Calculated properties

We ran HSE06 hybrid DFT on GaAlIn2B2P6 (P1, no. 1) and found that its highest zone-center phonon frequency of the computed cell is 711.2 cm-1 and its ΔH_mix relative to InGaBP3 (Cm) and InAlBP3 (Cm) is 0.018 meV per atom.
When GaIn2PSb2 (P3m1, no. 156) is calculated with DFT (PBEsol), the min. optical phonon freq. at Γ (imag. as negative) is 33.94 cm-1, the average lattice thermal conductivity at 300 K is 12.17 W m⁻¹ K⁻¹, the lattice thermal conductivity κ⊥ (normal to c) at 300 K is 12.72 W m⁻¹ K⁻¹, the c-axis phonon thermal conductivity κph at T = 300 K is 11.08 W m⁻¹ K⁻¹ and the κl,avg (300 K, no isotope scattering) is 12.27 W m⁻¹ K⁻¹.